[HSE06 + spin-orbit coupling] LaTaO4 (I41/a, No. 88), electron carriers: Seebeck coefficient at 900 K and a carrier concentration of 1e+18 cm⁻³ = -816 uV/K, Seebeck coefficient at 900 K and a carrier concentration of 1e+19 cm⁻³ = -618 uV/K, Seebeck coefficient at 900 K and a carrier concentration of 1e+20 cm⁻³ = -420 uV/K, Seebeck coefficient at 900 K and a carrier concentration of 1e+21 cm⁻³ = -220 uV/K